Simulation summary

monoclinic ordered Si₀.₅Ge₀.₅O₂ (C2/c, No. 15) by r²SCAN+rVV10 → SiO₂–GeO₂ mixing energy (C2/c endmembers as reference) 13.37 meV/atom
triclinic ordered Si₀.₁₂₅Ge₀.₈₇₅O₂ (P1, No. 1) by mBEEF (remark: doubtful: it includes the strain energy of another functional's geometry) → SiO₂–GeO₂ mixing energy (C2/c endmembers as reference) 5.998 meV/atom
monoclinic ordered Si₀.₇₅Ge₀.₂₅O₂ (Cc, No. 9) by CAM-B3LYP+SOC (remark: doubtful: it includes the strain energy of another functional's geometry) → SiO₂–GeO₂ mixing energy (C2/c endmembers as reference) 4.167 meV/atom